Calculated properties

Crystal & Symmetry & Method & Direct absorption onset at α = 1 μm⁻¹ [eV] & Computed absorption onset relative to the band gap [eV] & Direct absorption onset at α = 10 μm⁻¹ [eV] & α$_{dir}$(589 nm) [per μm] & Ideal solar cell efficiency η (thickness L = 0.5 μm, direct absorption) [%] \\
\hline
indium formate (C$_{3}$H$_{3}$InO$_{6}$) & P6$_{3}$ & r2SCAN+rVV10 shifted to the HSE06 gap & 6.91 & 0.11 & 7.19 & 0.00 & 0.0 \\
guanine (C$_{5}$H$_{5}$N$_{5}$O) & P2$_{1}$/c & r2SCAN+rVV10 shifted to the HSE06 gap & 4.35 & 0.02 & 4.43 & 0.00 & 0.0 \\
SnMnPb$_{2}$Br$_{8}$ & P2/m & r2SCAN+U+rVV10 shifted to the HSE06 gap & 3.38 & 0.34 & 3.53 & 0.00 & 1.7 \\
Zn$_{2}$CaNa$_{2}$S$_{4}$ & C2/m & r2SCAN shifted to the HSE06 gap & 3.48 & 0.17 & 4.59 & 0.00 & 1.2 \\
Co$_{2}$CuF$_{6}$ & P4$_{2}$/mnm & r2SCAN+U shifted to the HSE06 gap & 3.61 & 0.50 & 3.87 & 0.00 & 1.1 \\
tavorite-type LiAlPO$_{4}$F & - & r2SCAN shifted to the HSE06 gap & 9.27 & 1.13 & 9.92 & 0.00 & 0.0 \\
C6H12Br2N4NiO2 & P21/c & r2SCAN+rVV10 shifted to the HSE06 gap & 4.54 & 0.00 & 6.01 & 0.00 & 0.0 \\
C$_{16}$H$_{10}$Br$_{2}$O$_{3}$ & P-1 & r2SCAN+rVV10 shifted to the HSE06 gap & 3.42 & 0.02 & 3.42 & 0.00 & 1.6 \\
Mg2ZnF6 & Pnnm & r2SCAN shifted to the HSE06 gap & 8.85 & 0.96 & 9.49 & 0.00 & 0.0 \\
BiRbSiS$_{4}$ & P2$_{1}$/c & r2SCAN+rVV10 shifted to the HSE06 gap & 3.03 & 0.32 & 3.43 & 0.00 & 4.2 \\
C$_{9}$H$_{13}$NO$_{3}$S$_{2}$ & Pmn2$_{1}$ & r2SCAN+rVV10 shifted to the HSE06 gap & 5.15 & 0.60 & 5.31 & 0.00 & 0.0 \\
ScBi$_{2}$YO$_{6}$ & R3 & r2SCAN shifted to the HSE06 gap with spin–orbit coupling & 3.88 & 0.09 & 3.99 & 0.00 & 0.1 \\
Co$_{3}$Se$_{4}$O$_{10}$Cl$_{2}$ & C2/m & r2SCAN+U shifted to the HSE06 gap & 4.43 & 0.19 & 4.96 & 0.00 & 0.0 \\
C$_{24}$H$_{31}$BN$_{9}$Tl & R3m & r2SCAN+rVV10 shifted to the HSE06 gap & 5.30 & 0.00 & 5.43 & 0.00 & 0.0 \\
ordered Ba$_{0.25}$Ca$_{0.75}$S & P4/mmm & r2SCAN+rVV10 shifted to the HSE06 gap & 3.22 & 0.07 & 4.27 & 0.00 & 2.6 \\
ThTl$_{3}$F$_{7}$ & Cm & r2SCAN shifted to the HSE06 gap & 5.40 & 0.22 & 5.48 & 0.00 & 0.0 \\